the hafnium titanium indium carbide HfTiInC (P$\bar{3}$m1) was studied in r2SCAN, where its principal component of the electric field gradient at the hafnium site equals 13.4 ×10²¹ V/m², its EFG asymmetry parameter η at the Hf site equals 0.00, its magnitude of the Hf quadrupole coupling constant equals 1092 MHz, its highest zero-field quadrupole resonance frequency of the Hf nuclei equals 234 MHz, its principal component of the electric field gradient at the titanium site equals 2.23 ×10²¹ V/m² and its EFG asymmetry parameter η at the Ti site equals 0.00.
Within r²SCAN+U, the rubidium sodium cerium oxide Rb$_4$NaCe$_3$O$_8$ (R$\bar{3}$m) is found to have a principal component of the electric field gradient at the sodium site of 1.01 ×10²¹ V/m², an EFG asymmetry parameter η at the Na site of 0.00, a magnitude of the Na quadrupole coupling constant of 2.54 MHz and a highest zero-field quadrupole resonance frequency of the Na nuclei of 1.27 MHz.
the europium cobalt silicide EuCo$_9$Si$_2$ (I4$_1$/amd) was studied in r2SCAN, where its principal component of the electric field gradient at the europium site equals 1.49 ×10²¹ V/m², its EFG asymmetry parameter η at the Eu site equals 0.00, its magnitude of the Eu quadrupole coupling constant equals 32.5 MHz, its highest zero-field quadrupole resonance frequency of the Eu nuclei equals 9.76 MHz, its principal component of the electric field gradient at the silicon site equals 2.29 ×10²¹ V/m² and its EFG asymmetry parameter η at the Si site equals 0.42.
C12H15N3S (P-1) was studied in r²SCAN+rVV10, where its principal component of the electric field gradient at the sulfur site equals 21.4 ×10²¹ V/m², its EFG asymmetry parameter η at the S site equals 0.60, its magnitude of the S quadrupole coupling constant equals 36.0 MHz and its highest zero-field quadrupole resonance frequency of the S nuclei equals 19.0 MHz.
Within r2SCAN, the thallium tin fluoride TlSnF$_7$ (P2$_1$/c) is found to have a principal component of the electric field gradient at the thallium site of -7.55 ×10²¹ V/m², an EFG asymmetry parameter η at the Tl site of 0.32, a principal component of the electric field gradient at the tin site of -1.48 ×10²¹ V/m² and an EFG asymmetry parameter η at the Sn site of 0.11.
RbNaAg2Cl4 (I222) was studied in r²SCAN+rVV10, where its principal component of the electric field gradient at the rubidium site equals -0.34 ×10²¹ V/m², its EFG asymmetry parameter η at the Rb site equals 0.66, its magnitude of the Rb quadrupole coupling constant equals 1.10 MHz, its highest zero-field quadrupole resonance frequency of the Rb nuclei equals 0.586 MHz, its principal component of the electric field gradient at the sodium site equals 0.26 ×10²¹ V/m² and its EFG asymmetry parameter η at the Na site equals 0.86.
Within r²SCAN+rVV10, C$_5$H$_7$FO$_4$ (P2$_1$/c) is found to have a principal component of the electric field gradient at the fluorine site of 29.4 ×10²¹ V/m² and an EFG asymmetry parameter η at the F site of 0.00.
BiMgGa2O6 (C2/c) was studied in r2SCAN, where its principal component of the electric field gradient at the bismuth site equals -16.7 ×10²¹ V/m², its EFG asymmetry parameter η at the Bi site equals 0.78, its magnitude of the Bi quadrupole coupling constant equals 171 MHz, its highest zero-field quadrupole resonance frequency of the Bi nuclei equals 27.0 MHz, its principal component of the electric field gradient at the magnesium site equals -1.23 ×10²¹ V/m² and its EFG asymmetry parameter η at the Mg site equals 0.97.
Within r2SCAN, the titanium rhodium zinc germanide TiRh$_4$Zn$_2$Ge (P4/mmm) is found to have a principal component of the electric field gradient at the titanium site of 0.42 ×10²¹ V/m², an EFG asymmetry parameter η at the Ti site of 0.00, a magnitude of the Ti quadrupole coupling constant of 2.48 MHz, a highest zero-field quadrupole resonance frequency of the Ti nuclei of 0.532 MHz, a principal component of the electric field gradient at the rhodium site of 1.77 ×10²¹ V/m² and an EFG asymmetry parameter η at the Rh site of 0.94.
Within r²SCAN+rVV10, monoclinic Ce1 I6 Sr2 (C2/m, No. 12) is found to have a principal component of the electric field gradient at the strontium site of -0.70 ×10²¹ V/m², an EFG asymmetry parameter η at the Sr site of 0.63, a magnitude of the Sr quadrupole coupling constant of 5.17 MHz and a highest zero-field quadrupole resonance frequency of the Sr nuclei of 0.833 MHz.
Rh8Pd (I4/mmm) was studied in r2SCAN, where its principal component of the electric field gradient at the palladium site equals -0.28 ×10²¹ V/m², its EFG asymmetry parameter η at the Pd site equals 0.00, its magnitude of the Pd quadrupole coupling constant equals 4.48 MHz and its highest zero-field quadrupole resonance frequency of the Pd nuclei equals 1.34 MHz.
intermetallic Ca$_5$AuZn$_2$ (I4/mcm) was studied in r2SCAN, where its principal component of the electric field gradient at the zinc site equals -3.19 ×10²¹ V/m², its EFG asymmetry parameter η at the Zn site equals 0.70, its magnitude of the Zn quadrupole coupling constant equals 9.41 MHz and its highest zero-field quadrupole resonance frequency of the Zn nuclei equals 2.62 MHz.
Within r²SCAN+rVV10, the strontium calcium magnesium chloride SrCaMgCl$_6$ (P$\bar{3}$1c) is found to have a principal component of the electric field gradient at the strontium site of 0.122 ×10²¹ V/m², an EFG asymmetry parameter η at the Sr site of 0.00, a magnitude of the Sr quadrupole coupling constant of 0.902 MHz, a highest zero-field quadrupole resonance frequency of the Sr nuclei of 0.150 MHz, a principal component of the electric field gradient at the calcium site of 0.83 ×10²¹ V/m² and an EFG asymmetry parameter η at the Ca site of 0.00.
CsCoCl$_3$·2H$_2$O (Pcca) was studied in r²SCAN+U, where its principal component of the electric field gradient at the cesium site equals -5.52 ×10²¹ V/m², its EFG asymmetry parameter η at the Cs site equals 0.29, its magnitude of the Cs quadrupole coupling constant equals 0.458 MHz, its highest zero-field quadrupole resonance frequency of the Cs nuclei equals 0.097 MHz, its principal component of the electric field gradient at the cobalt site equals 8.44 ×10²¹ V/m² and its EFG asymmetry parameter η at the Co site equals 0.86.
Tl3GdBr6 (C2) was studied in r²SCAN+rVV10, where its principal component of the electric field gradient at the gadolinium site equals 1.03 ×10²¹ V/m², its EFG asymmetry parameter η at the Gd site equals 0.82, its magnitude of the Gd quadrupole coupling constant equals 31.6 MHz and its highest zero-field quadrupole resonance frequency of the Gd nuclei equals 17.5 MHz.
intermetallic CaMg$_4$Pd$_2$ (P4$_2$/mnm) was studied in r2SCAN, where its principal component of the electric field gradient at the calcium site equals -1.35 ×10²¹ V/m², its EFG asymmetry parameter η at the Ca site equals 0.77, its magnitude of the Ca quadrupole coupling constant equals 1.33 MHz, its highest zero-field quadrupole resonance frequency of the Ca nuclei equals 0.268 MHz, its principal component of the electric field gradient at the magnesium site equals 1.34 ×10²¹ V/m² and its EFG asymmetry parameter η at the Mg site equals 0.43.